Computed values

pristine Co(0001), reaction [C4H7O]* + HfCl4 → Cl* + [C4H7O]HfCl3* at a full inhibitor layer of butanal (bound by butanal → C4H7O* + ½ H2; 6.1 per nm²), 1.47 nm² supercell, gas pressure 10 Pa
functional: transition-state theory on r2SCAN+rVV10
remark: not checked against measurements; a higher saddle may lie on the way; from a constrained structure, not a true saddle; the product can fall back, so it assumes a further step that takes 1 s; the top may be a constrained point on the way into the layer; with estimated vibrations
log10 of the net rate per site in s⁻¹, ignoring competing reactions (150 °C): -37.2
log10 of the net rate per site in s⁻¹, ignoring competing reactions (250 °C): -32.7
log10 of the net rate per site in s⁻¹, ignoring competing reactions (350 °C): -29.6

SiFI3* → SiI3* + F* on Ru/Si-terminated RuSi(110) with the CsCl structure
functional: harmonic transition-state theory on rev-vdW-DF2
remark: this method missed its lab check on barriers; only an estimate, as no saddle converged; further bonds break past the saddle
log10 of the forward rate constant in s⁻¹ (200 °C): 9.5
log10 of the forward rate constant in s⁻¹ (300 °C): 10.2
log10 of the forward rate constant in s⁻¹ (400 °C): 10.6
log10 of the backward rate constant in s⁻¹ (300 °C, per site at unit coverages): 1.7
log10 of the reaction probability per collision from the gas (300 °C): 0.0

zinc-blende InAs (space group F-43m), Si on As's site, charge -1, no free-carrier scattering
functional: HSE06 (partly with r2SCAN force constants) + T-matrix and Boltzmann transport
remark: the same calculation in r2SCAN missed its lab check on dopants that give free carriers; the defect's scattering is probably a little low
threshold defect concentration (lowering the lattice thermal conductivity at 300 K by 10%): 6.7e+19 cm⁻³

beta-Ga2O3 (space group No. 12), (V_Ga–N_O) defect complex, charge -1, spin 1/2, on the Ga site with 4 O at a mean 1.84 Å and the O site with 3 Ga at a mean 1.87 Å, about C1 symmetry, nucleus: Ga with 6 O at 1.89 to 2.14 Å, 4.28 Å from the atom with the most spin
functional: HSE06
remark: this charge is never the stable one
quadrupole coupling eQVzz/h of ⁶⁹Ga: 26.6 MHz
field-gradient asymmetry η: 0.03
net spin on the atom (in its Voronoi cell): 0.001 electrons
net p spin on the atom (in its PAW sphere): 0.001 electrons
net d spin on the atom (in its PAW sphere): 0.001 electrons

fcc Al, aluminum vacancy hopping, path: a nearest-neighbour hop
functional: PBEsol
remark: this method missed its lab check
migration volume (positive if pressure raises the barrier): 3.3 Å³
slope of the migration barrier with tensile biaxial strain in the (111) plane (minimum over orientations): -22 meV/%
slope of the migration barrier with tensile biaxial strain in the (111) plane (maximum over orientations): -15 meV/%
slope of the migration barrier with tensile strain under uniaxial stress along [100] (minimum over orientations): -44 meV/%
slope of the migration barrier with tensile strain under uniaxial stress along [100] (maximum over orientations): 15 meV/%

antiperovskite InNi3N, r2SCAN-optimized geometry
functional: LAK + Boltzmann transport with a constant relaxation time
remark: the same calculation in r2SCAN missed its lab check on Hall coefficients for a constant mean free path
ordinary weak-field Hall coefficient at 295 K (negative if electron-like): 6.84 ×10⁻¹⁰ m³/C

surface reaction SiF2CH3(a) → CH3(a) + SiF2(a) over Ni-terminated Ni2Si(100) (δ phase, axes b < a < c)
functional: harmonic transition-state theory on rev-vdW-DF2
remark: this method missed its lab check on barriers; no saddle was found on the path
log10 of the forward rate constant in s⁻¹ (200 °C): 8.5
log10 of the forward rate constant in s⁻¹ (300 °C): 9.5
log10 of the forward rate constant in s⁻¹ (400 °C): 10.2
log10 of the backward rate constant in s⁻¹ (300 °C, per site at unit coverages): 12.0

Ir(111) + 1.0 Cl nm⁻² (terrace), etch step *Ir + *Cl → IrCl(g) (the Ir is an adatom, and takes Cl from the terrace), 1.02 nm² surface cell
functional: transition-state theory on rev-vdW-DF2//r2SCAN+rVV10
remark: not checked against measurements; its electronic state is in doubt; the products lie above the transition state; the saddle may be that of another motion
log10 of the rate constant of crossing the barrier in s⁻¹ (25 °C): 11.0
log10 of the rate constant of crossing the barrier in s⁻¹ (250 °C): 11.7
log10 of the rate constant of crossing the barrier in s⁻¹ (600 °C): 12.1

the reaction Al(C2H5)3Br* + ScBr2* → Al(C2H5)2Br* + Sc(C2H5)Br2* on Al/Sc-terminated Al3Sc(111)
functional: harmonic transition-state theory on RPBE//rev-vdW-DF2
remark: the saddle is only one stage's, and another may be higher; DFT didn't follow the whole path
log10 of the forward rate constant in s⁻¹ (200 °C, per site at unit coverages): 7.8
log10 of the forward rate constant in s⁻¹ (300 °C, per site at unit coverages): 8.5
log10 of the forward rate constant in s⁻¹ (400 °C, per site at unit coverages): 9.0
log10 of the backward rate constant in s⁻¹ (300 °C, per site at unit coverages): 4.5

Σ83 (735)[11-2] symmetric tilt grain boundary in diamond-cubic Si
functional: PBEsol
remark: not checked against measurements
grain boundary energy: 0.761 J/m²

OH-terminated amorphous TiO2 (4.1 OH nm⁻²), reaction BuPO3H2 → O2P(OH)Bu* + H* (by O-H scission; BuPO3H2 = butylphosphonic acid), 1.46 nm² supercell, gas pressure 10 Pa
functional: transition-state theory on optB88-vdW//r2SCAN+rVV10
remark: r2SCAN+rVV10 missed its lab check on sticking probabilities; one patch of a glass that a learned potential made; the product can fall back, so it assumes a further step that takes 1 s
log10 of the net rate per site in s⁻¹, ignoring competing reactions (150 °C): 1.2
log10 of the net rate per site in s⁻¹, ignoring competing reactions (250 °C): 1.1
log10 of the net rate per site in s⁻¹, ignoring competing reactions (350 °C): 0.8
log10 of the net rate per site in s⁻¹, ignoring competing reactions (450 °C): -1.0

the gas-phase reaction Al(CH3CH(CH2)CH3)2(Me-amd) → Al(CH3CH(CH2)CH3)(Me-amd)(CH2) + CH3CHCH3, Me-amd: N,N'-dimethylacetamidinate
functional: a collision-limit estimate on CCSD(T)//PBE0-D3(BJ) with Lindemann falloff
remark: not checked against measurements
log10 of an upper bound on the rate constant in s⁻¹ (300 °C, in 100 Pa of N2): -9.5

1,3-dimethylimidazol-2-ylidene adsorbed on hydroxylated α-Al2O3(0001), with 15.3 bridging OH per nm², undissociated, 0.73 molecules/nm²
functional: HSE06-D3//r2SCAN+rVV10
remark: not checked against measurements
adsorption energy (negative if bound): -0.97 eV

cyclic surface species [CH(SiI2)CHCHCHCH] on the Si termination of NbSi2(10-12)
functional: optB88-vdW//rev-vdW-DF2
remark: the same calculation in rev-vdW-DF2 missed its lab check; a bond is so stretched that an adsorbate may be little more than its pieces; some starts fell apart, so it may be short-lived
formation energy (against HI(g), SiH4(g), CH4(g) and H2(g)): 2.32 eV

hydroxylated m-HfO2(-111) with terminal and bridging OH coverages of 2.3 and 2.3 nm⁻², C atom (in C5H9O2; bonded to 4 C) of reacted tBuCOOH (split into C5H9O2 (on Hf) and H (on O)), surface coverage 0.76 nm⁻²
functional: HSE06 ΔSCF on r2SCAN+rVV10 geometries
remark: not checked against measurements; other products may be lower
core-level C 1s binding-energy shift (relative to C bonded to 4 C in gaseous tBuCOOH): -0.68 eV

amorphous InGaZnO4 of low density (5.24 g/cm³), In atom (bonded to 5 O; 2.58 Å from the defect) at interstitial H (charge -1; as a hydroxyl; nearest metals Ga at 2.5 Å, In at 2.6 Å, In at 2.8 Å, In at 2.8 Å and In at 3.1 Å)
functional: r²SCAN
remark: not checked against measurements; a learned potential made the glass; metals trap two of the electrons, and in HSE06 such forms are almost never as stable as charge +1; without the cell's charged background, about 0.2 eV higher per unit of positive charge; with the core hole its sign may differ
initial-state In 1s binding-energy shift (relative to its element's mean in the defect-free film): 0.24 eV
initial-state In 1s binding-energy shift (relative to the same atom without the defect): -0.13 eV